Computed values

| formula | symmetry | system | method | remark | result | experiment |
|---|---|---|---|---|---|---|
| rhombohedral CaNiO$_3$ | No. 167 | Na-on-Ca substitution (Na$_{\mathrm{Ca}}$), 1/8 substitution | hybrid DFT (HSE06) | - | calculated widest gap near the Fermi level 0.316 eV; calculated gap between filled and empty levels 0.000 eV | - |
| monoclinic Sc$_2$TaB$_2$ | No. 15 | - | HSEsol | - | calculated band gap 0.00 eV | - |
| hexagonal SrPtSb | No. 187 | - | DFT (r2SCAN) | doubtful | density of states within about 0.4 eV of the Fermi level 0.434 states/eV per atom | - |
| hexagonal Sc$_3$RhAl$_3$Si$_2$ | No. 189 | Sn-on-Al substitution (Sn$_{\mathrm{Al}}$), 1/9 substitution | r2SCAN+SOC | doubtful: it includes the strain energy of another functional's geometry | substitution energy 1.11 eV | - |
| tetragonal ScFe$_4$Si$_2$ | No. 136 | neutral Si-on-Fe antisite defect (Si$_{\mathrm{Fe}}$), 28-atom host supercell, chemical potentials taken from the elemental phases | DFT (r2SCAN) | doubtful: it includes the strain energy of another functional's geometry | formation energy -0.81 eV | - |
| rhombohedral CrRh$_4$Ga$_3$ | No. 166 | - | DFT (r2SCAN) | - | lattice constant a 4.262 Å; lattice constant c 20.76 Å | - |
| rhombohedral HfNb$_3$O$_8$ | No. 166 | N-on-O substitution (N$_{\mathrm{O}}$) (site 1 of 4), doped with 12.5% nitrogen | DFT (PBEsol) | doubtful: the average over energy may be far from the value at the Fermi level itself, and can even change the other way | density of states within about 0.4 eV of the Fermi level 0.730 states/eV per atom | - |
| α-GeSe | Pnma | Rh substituting for Ge, 1 in 16 | hybrid DFT (HSE06) | - | calculated gap between filled and empty levels 0.728 eV; net spin moment of the cell 1 μB; largest spin moment on one atom 0.576 μB | - |
| Ta2VMoC2 | P3m1 | - | DFT (r2SCAN) | - | lattice constant a 3.052 Å; lattice constant c 9.474 Å | - |
| monoclinic ordered Mg$_{0.5}$Zn$_{0.5}$O | No. 12 | - | DFT (r2SCAN) | - | calculated widest gap near the Fermi level 2.882 eV; calculated gap between filled and empty levels 2.882 eV | Mg0.5Zn0.5O (alloy): band gap 4.5 eV (film, metastable solid solution) |
| Fe5PtPdNi3 | P4mm | - | PET-OMat-S (machine-learned potential) | without LO-TO splitting | highest zone-center phonon frequency 269 cm⁻¹ | - |
| tetragonal Rb$_2$WClBr$_5$ | No. 107 | - | DFT (r2SCAN) | - | lattice constant a 7.434 Å; lattice constant c 10.30 Å | - |
| Cu2ZnSiS4 | Pc | Ag substituting for Cu (site 2 of 2), 1 in 8 | hybrid DFT (HSE06) | - | substitution energy 0.55 eV | - |
| SrAg2Si2 | I4/mmm | neutral Si vacancy, 25-atom cell, from the pure elements | MACE-MPA-0 (machine-learned potential) | - | formation energy 1.23 eV | - |
| monoclinic Ni$_5$As | No. 12 | (110) surface, d$_{slab}$ = 12.2 Å | r2SCAN+rVV10 | - | density of states within about 0.2 eV of the Fermi level 1.327 states/eV per atom | - |
| tetragonal HfPd$_9$Bi$_2$ | No. 123 | neutral native Hf interstitial (Hf$_{\mathrm{i}}$), 24-atom supercell | DFT (r2SCAN) | - | largest shift of a host atom 1.062 Å | - |
| Cd5S2SeTe2 | Cm | - | DFT-LDA | doubtful: it includes the strain energy of another functional's geometry | formation energy -0.49 eV per atom | - |
| orthorhombic TaCo$_2$B$_4$ | No. 71 | (010) surface, d$_{slab}$ = 7.8 Å | BEEF-vdW | - | calculated band gap 0.00 eV | - |
| hexagonal Pd$_3$Au$_3$Ag | No. 176 | (0001) surface, d$_{slab}$ = 11.7 Å | DFT (PBEsol) | - | density of states within about 0.2 eV of the Fermi level 0.768 states/eV per atom | - |
| Cs5HBr4 | Fmmm | Se substituting for Br (site 2 of 2), 1 in 12 | hybrid DFT (HSE06) | - | largest spin moment on one atom 0.743 μB | - |
| monoclinic Zr$_5$C$_3$Sn$_2$ | No. 12 | S-on-C substitution (S$_{\mathrm{C}}$) (site 2 of 2), 1/9 substitution | hybrid DFT (HSE06) | doubtful: it includes the strain energy of another functional's geometry | substitution energy -0.29 eV | - |
| Ag4Cu | C2/m | neutral Ag vacancy, 30-atom cell, Cu-rich | optB88-vdW | doubtful: it includes the strain energy of another functional's geometry | formation energy 0.81 eV | - |
| trigonal TaMo$_2$N$_3$ | No. 162 | (10$\bar{1}$0) surface, d$_{slab}$ = 8.6 Å | hybrid DFT (HSE06) | - | work function 3.73 eV | - |
| orthorhombic Ir$_6$Sn$_2$GeB$_6$ | No. 69 | - | DFT (r2SCAN) | - | volume 12.6 Å³ per atom | - |
| tetragonal TaCu$_2$Zn$_3$ | No. 123 | - | PET-MAD-S 1.6 (machine-learned potential) | - | shear modulus (Hill average) 49.13 GPa; Young's modulus (Hill average) 131.3 GPa; elastic constant C11 166.8 GPa; elastic constant C12 113.7 GPa; elastic constant C13 122.3 GPa; elastic constant C33 149.3 GPa | - |
| Ba2IrAuGe | P4/nmm | (110) surface, 8.7 Å film | DFT-LDA | - | calculated band gap 0.00 eV | - |
| tetragonal Ta$_4$Cr | No. 87 | - | DFT (r2SCAN) | - | volume 16.8 Å³ per atom | - |
| monoclinic Zr$_3$Nb$_2$TaGe$_4$ | No. 10 | - | DFT (r2SCAN) | - | density 8.631 g/cm³; mean distance to the nearest neighbour 2.658 Å; lattice constant a 6.995 Å; lattice constant b 3.652 Å; lattice constant c 7.012 Å; β of the conventional cell 90.55 ° | - |
| hexagonal TaZn$_2$ | No. 194 | Li-on-Zn substitution (Li$_{\mathrm{Zn}}$) (6-fold site), 1/24 substitution | DFT (r2SCAN) | - | density of states within about 0.4 eV of the Fermi level 0.618 states/eV per atom | - |
| trigonal Y$_3$Cu$_2$In$_3$ | No. 157 | neutral In-on-Cu antisite defect (In$_{\mathrm{Cu}}$), 24-atom supercell | WC | - | density of states within about 0.4 eV of the Fermi level 0.628 states/eV per atom | - |
| rhombohedral ordered MgSe$_{0.5}$Te$_{0.5}$ | No. 166 | - | hybrid DFT (HSE06) | - | lattice constant a 4.031 Å; lattice constant c 19.77 Å; density 4.568 g/cm³; mean distance to the nearest neighbour 2.822 Å; shortest distance between two atoms 2.790 Å | - |
| cubic SrPdAg$_4$ | No. 216 | neutral Sr vacancy (V$_{\mathrm{Sr}}$), 24-atom supercell | DFT (r2SCAN) | - | mean outward shift of the defect site's first shell of neighbours 0.018 Å; largest shift of a host atom 0.227 Å | - |